shorted MIM capacitor with a wurtzite Al0.67Sc0.33N(0001) dielectric and Pt(111) electrodes, 8 cation planes thick, ordered alloy with zigzag chains of the rarer cation, fcc Pt strained to fit the film, abrupt single-domain model, with Al in place of the metal of the electrode's first plane at its top interface by PBEsol on r²SCAN+rVV10 geometries (remark: not checked against measurements; an electrode reconstructed; such voltages were far off in lab checks, mostly with the wrong sign) -> built-in bias from the top-minus-bottom electron barrier difference at zero electric displacement -0.22 V
diamond cubic Si [Fd-3m], N on Si's site next to Te on Si's site, in its lowest form at each charge by HSE06 hybrid DFT -> algebraically smallest eigenvalue of Pij, the elastic dipole tensor, in the +1 charge state with EF at the valence-band edge (positive if the crystal expands) -13.4 eV, P2 (principal elastic dipole components ordered P1 ≤ P2 ≤ P3, positive = expansive), q = +1, EF = E_VBM -13.4 eV, P1 in the +1 charge state for EF = Ev (elastic dipole principal values ordered P1 ≥ P2 ≥ P3, positive for dilatation of the crystal) 8.8 eV
triclinic ordered GeSe0.25S0.75 [P-1], Hf_Ge defect, ordered alloy phase, Wyckoff 2i, CN = 3 (S), d_avg = 2.44 Å, growth giving the lowest defect E_f, element-referenced chemical potentials Hf: -4.21 eV, Ge: 0 eV by r²SCAN+rVV10 with HSE06 band edges (remark: not checked against measurements) -> formation energy at the VBM for charge state +2 1.27 eV, formation energy at the VBM for charge state +1 2.10 eV, formation energy at the VBM for charge state 0 3.57 eV, defect formation enthalpy with the Fermi energy at midgap 2.89 eV
monoclinic hafnia [P2_1/c], nearest-neighbor Ta_Hf–N_O pair, on O bonded to 3 Hf at 2.08 Å on average, magnetization 1 μB per cell at charge +3 and 0 μB per cell at charge +2, not the lowest-energy form at charge +2 by HSE06 hybrid DFT (remark: one charge is never the lowest (negative U); the pair isn't bound at some charges; the host also self-traps holes; such energies were too low in their lab check) -> vertical emission energy for radiative hole capture at charge state +2 0.47 eV, vertical valence-band-to-defect transition energy, initial charge +3 3.07 eV
a-SiO2 surface at a free OH coverage of 1.4 per nm², one impact of a neutral 25 eV O atom, impacting along the normal, in-plane distances 0.34 Å from O (0.6 Å below the top) and 1.46 Å from Si (1.2 Å below the top), at 0 K, when the force on the projectile peaks by r²SCAN+rVV10 on r²SCAN geometries (remark: not checked against measurements; one trajectory, not a mean; a learned potential made the glass) -> E_pot − E_pot(slab at rest, projectile at ∞) 10.65 eV
a-Ga-Zn-O (cation ratio Ga:Zn = 1:5), O atom (neighbours Zn at 1.90 Å (which has 4 O), Zn at 1.96 Å (4 O), Zn at 1.97 Å (4 O), Zn at 2.03 Å (4 O)), defect-free, melt-quenched sample 4, broadened by 1 eV, energy scale aligned to the experimental peak of ZnO by r²SCAN with a full core hole (remark: such values missed their lab check; a learned potential made the glass) -> X-ray absorption onset E_onset at the O K edge (0.25 Mb criterion) 532.04 eV, center of gravity of the O K-edge absorption from 528 to 548 eV 538.83 eV, O K-edge XAS peak position (1st of 3 peaks) 534.4 eV, E_peak (O K-edge XAS, 2nd of 3 peaks) 536.4 eV, position of the 3rd of 3 oxygen K-edge X-ray absorption peaks 538.5 eV
hydrogenated amorphous SiC with 42 atomic percent hydrogen (simulated as Si40C44H60), reaction Si-C + H2S → Si-SH + H-C of one molecule with one Si-C bond, one Si–C bond (1.9 Å, chosen for a low saddle-point energy), Si under attack 4-fold coordinated by C, leaving C 4-fold by Si at 86°, 121° and 122° to the bond by transition-state theory on r²SCAN+rVV10 (remark: not checked against measurements; the glass is a bond-switching model; rough, as the saddle's unstable mode wasn't resolved; no tunnelling or back reaction) -> log₁₀(k0/s⁻¹) at 25 °C, with the zero-point term absorbed into the prefactor k0 12.2, log₁₀ k (k in s⁻¹, from the reactant complex, 400 °C) 4.3, common logarithm of the rate per bond in s⁻¹ at sorption equilibrium with 1 bar of gas at 400 °C -6.1, log₁₀(k0/s⁻¹) at 400 °C, with the zero-point term absorbed into the prefactor k0 12.1, log₁₀ k (k in s⁻¹, from the reactant complex, 900 °C) 7.6, common logarithm of the rate per bond in s⁻¹ at sorption equilibrium with 1 bar of gas at 900 °C -1.4
the gas-phase oxidative addition CoH(PF3)3 + CH4 → CoH2(CH3)(PF3)3 by r²SCAN-D4//ωB97X-D3(BJ) (remark: the same calculation in ωB97M-V missed its lab check on transition metals' reaction enthalpies; the path may end in a higher isomer of the product) -> ΔH of reaction at 298 K -3.1 kJ/mol
bare (10-10) surface of GaN, ordered monolayer of the phosphonic acid C18H39O3P (R-PO(OH)2 → RPO3H* + H*, R = octadecyl, H* on a surface anion), Γ = 2.43 molecules nm⁻², 2/cell by rev-vdW-DF2 (remark: not checked against measurements; protons moved, so the layer isn't quite the equation's product) -> energy change per molecule on reaction of the gas with the uncoated surface (negative if energy is released) -6.41 eV, energy change per unit area on reaction of the gas with the uncoated surface (negative if energy is released) -15.6 eV/nm²
the reaction CH3C(O)2CHC(C)O* → CH3C(O)O* + CHC(C)O* on Ir(100) by harmonic transition-state theory on RPBE//rev-vdW-DF2 -> log10 of the forward rate coefficient in s⁻¹ at 200 °C 6.7, log10 of the forward rate coefficient in s⁻¹ at 300 °C 7.9, log10 of the forward rate coefficient in s⁻¹ at 400 °C 8.8, 300 °C reverse rate constant per site at unit coverages, log10(k/s⁻¹) -3.8
a-In-Zn-O (cation ratio In:Zn = 1:2), O atom (bonded to 3 In at 2.08 to 2.16 Å), pristine structure from quench run 5 by r2SCAN meta-GGA (remark: such values missed their lab check; a learned potential made the glass) -> ¹⁷O quadrupole coupling C_Q (eQV_zz/h) 4.94 MHz, η (EFG) 0.23
Al(hfac)I2 adsorbed on Al/Cu-terminated θ-CuAl2(101), hfac: hexafluoroacetylacetonate by rev-vdW-DF2 (remark: some starts fell apart, so it may be short-lived) -> shortest adsorbate-to-substrate Al–Cu bond distance 2.57 Å, shortest bond between an Al atom of the adsorbate and an Al atom of the surface 2.75 Å, shortest adsorbate-to-substrate I–Al bond distance 2.68 Å, shortest adsorbate-to-substrate O–Al bond distance 1.79 Å, shortest adsorbate-to-substrate C–Cu bond distance 2.09 Å, d_max(Al-I) within the adsorbate 2.97 Å
nitrogen vacancy with added fluorine near the interface of pseudomorphic Al0.25Ga0.75N on GaN(0001), 1.0 Å into the Al0.25Ga0.75N from interface 1, the Ga face, (0001), of GaN against Al0.25Ga0.75N by HSE06 hybrid DFT (remark: one site in one model; this method missed its lab check) -> isotropic Ga-69 hyperfine coupling constant of the atom with the largest spin density, charge state +1 1822.6 MHz
reaction Rh(MeCp)(chd)(g) + 3/2 O3(g) → Rh(s) + cyclo[C(CH2)CHCHCHCH](g) + C6H6(g) + 3/2 O2(g) + 3/2 H2O(g), chd: 1,3-cyclohexadiene by RPBE//rev-vdW-DF2 (remark: this method missed its lab check, putting depositions too far uphill) -> ΔE_elec of reaction -4.92 eV, reaction free energy ΔG(T = 200 °C, pi = 1 bar for each gas) -6.85 eV, reaction free energy ΔG(T = 300 °C, pi = 1 bar for each gas) -7.23 eV, reaction free energy ΔG(T = 400 °C, pi = 1 bar for each gas) -7.61 eV
reaction TiCpCl3* + SiH3* → TiCpCl2* + SiH3Cl* on Si-terminated C49-TiSi2(021) (axes a < c < b) by harmonic transition-state theory on optB88-vdW//rev-vdW-DF2 (remark: the same calculation in rev-vdW-DF2 missed its lab check on barriers; the surface itself rearranges; only an estimate, as no saddle converged) -> 300 °C reverse rate constant per site at unit coverages, log10(k/s⁻¹) -2.2
a C dangling bond (backed by three Si) near the interface of SiO2 on the polar faces of 4H-SiC, 0.8 Å into the 4H-SiC from interface 2, the C face, (000-1), of 4H-SiC against SiO2, total charge 0, reaction: C-H + HF → C-F + H2 by RPBE + transition-state theory with a kT/h prefactor (remark: one path at one site in one model; an end point may not be fully relaxed; not checked against measurements) -> log10 of the forward rate constant (s⁻¹) from the ZPE-corrected barrier at 125 °C -49.8, log10 of the forward rate constant (s⁻¹) from the ZPE-corrected barrier at 400 °C -23.9, log10 kr (s⁻¹, ZPE-corrected, T = 125 °C) -25.6, log10 kr (s⁻¹, ZPE-corrected, T = 400 °C) -9.6